Computed values

- monoclinic TaWMo2N4 (C2, No. 5): HSE06 hybrid DFT DOS near EF (about ±0.4 eV) 0.423 states/eV per atom
- cubic NbV2 (Fd-3m, No. 227), tungsten substituting for niobium, 1 in 8: r2SCAN meta-GGA ΔE_sub -0.16 eV
- trigonal VSnS3Te (P3m1, No. 156), neutral sulfur interstitial, 24-atom cell, from the pure elements: r2SCAN meta-GGA (remark: doubtful: it includes the strain energy of another functional's geometry) defect formation enthalpy ΔHf 1.67 eV
- Sr3Pt8Zn (Cm), neutral Pt vacancy (site 1 of 4), 36-atom cell, from the pure elements: DFT (PBEsol) (remark: doubtful: a reported test of magnetic order or of stability may not show what is said of it) defect formation enthalpy ΔHf 1.52 eV